First-principles data

* cluster of 6 Cu atoms on W(110), most stable isomer not lying flat on the surface: r2SCAN+rVV10 minimum Cu-Cu interatomic distance in the cluster 2.32 Å, shortest bond length to surface W 2.46 Å, overall charge state of the cluster from Bader charge analysis -1.02 e, total Hirshfeld spin moment of the cluster 0.0 μB, cluster/support interaction energy with the isolated cluster kept at its adsorbed geometry (positive for attraction) 13.15 eV
* C (space group Fd-3m), Ag on C's site: r2SCAN (remark: the spin is unsure) local magnetic moment on the Ag atom in charge state -1, within its PAW sphere 0.47 μB, local magnetic moment on the Ag atom in charge state -2, within its PAW sphere 0.25 μB
* Mo (molybdenum) (space group Im3̄m), substitutional Sb (Mo site) at the 1/2⟨111⟩ dislocation of screw character, b = 1/2⟨111⟩, line direction ⟨111⟩, defect spacing of 8.1 Å along the line: r2SCAN on PBEsol geometries (remark: this method missed its lab check in other metals) dislocation binding energy Eb (Eb > 0 means attraction) 0.68 eV
* electron-induced loss of a singly charged oxygen cation from gas-phase AlOF leaving neutral AlF and 2 free electrons: B2GP-PLYP-D3(BJ)//ωB97X-D3(BJ) (remark: not checked against measurements) 0 K thermochemical threshold energy 17.84 eV
* amorphous InGaZnO4 (cooled at 3 K/ps), O atom (bonded to 1 In, 1 Ga and 1 Zn; to 1 In, 1 Ga and 2 Zn without the defect; 2.85 Å from the defect) at an O vacancy holding one H (charge -1; as H on metal; the missing O was bonded to 1 In, 1 Ga and 2 Zn; nearest metals Ga at 1.2 Å, Ga at 1.7 Å, Ga at 2.8 Å, Zn at 3.0 Å and In at 3.3 Å): r2SCAN (remark: not checked against measurements; a learned potential made the glass; it may ionize in a larger cell; metals trap two of the electrons, and in HSE06 such forms are almost never as stable as charge +1; without the cell's charged background, about 0.2 eV higher per unit of positive charge; with the core hole its sign may differ) initial-state ΔBE(O 1s) vs. the O mean in the defect-free film -0.15 eV, O 1s BE shift (initial state only, same atom, defective minus pristine) -0.51 eV
* abstraction reaction ZrCl₄ + SiCl₃ → ZrCl₃ + SiCl₄ in the gas phase: ωB97X-D3(BJ) molar reaction entropy ΔrS at T = 298 K and p = 1 bar -9.4 J/(mol K), ΔZPVE from reactants to products 1.6 kJ/mol
* hydroxylated anatase TiO₂(001) surface with a terminal OH density of 4.7 nm⁻², reaction O-H* + AlMe3 → O-AlMe2* + CH4 (first ligand exchange), lateral cell area of 1.28 nm²: r2SCAN+rVV10 transition-state interatomic distance of the H–C bond made in the reaction 1.49 Å, transition-state interatomic distance of the Al–O bond made in the reaction 1.88 Å, d(O–H) at the TS (bond cleaved) 1.15 Å, d(Al–C) at the TS (bond cleaved) 2.09 Å, lower limit of the transition-state imaginary frequency 748 cm-1
* otherwise clean Si(001)-2x1 strained in plane by +3.0%, reaction H* + H* → H2(g) (recombinative desorption) at the two atoms of one dimer (Si-H and Si-H), lateral cell area of 2.51 nm²: r2SCAN+rVV10 (remark: not checked against measurements) energy change of reaction, final state = separated products 2.17 eV, surface reaction energy excluding product desorption 2.12 eV, E_des (product) 0.05 eV
* Σ3 (111)[1-10] symmetric tilt grain boundary in rock-salt TiN: PBEsol + Landauer transport (remark: the same calculation in r2SCAN missed its lab check on pure metals' clean boundaries) area-normalized resistance 0.498 fΩ m², average probability of electron reflection 39.7 %, area-normalized Landauer conductance 0.7969 ×10¹⁵ S/m²
* bare (0001) face of ruthenium, tetrakis(dimethylamido)hafnium adsorbed on a full inhibitor layer of butanethiol (bound by BuSH → C4H9S* + ½ H2; 5.7 per nm²), less one molecule per cell,, 1.57 nm² supercell, gas pressure 10 Pa: transition-state theory on rev-vdW-DF2//r2SCAN+rVV10 (remark: not checked against measurements; with estimated vibrations) log10 of the equilibrium site occupancy (fraction of sites) by the intact molecule at 250 °C, neglecting reactions -10.3
* second transition state in the aqueous cleavage of the Si-Si bond of SiH(OH)-Si on an edge of a ten-atom cage cut from silicon and capped with H, as on a (100) face (a cluster model of silicon) by HF, 3 further explicit waters, etchant at 1 mol/L, associative path; at this point: Si-Si breaks: B3LYP-D4/C-PCM Si–Si_LG distance (LG: leaving group) 3.613 Å, imaginary-mode frequency νi (magnitude) 45 cm-1
* HfClF₃···TiCl₃F product complex formed by gas-phase ligand exchange between HfF₄ and TiCl₄, singlet state: PW6B95-D3(BJ)//ωB97X-D3(BJ) (remark: not checked against measurements) ΔH(298 K) relative to separated reactants -55.9 kJ/mol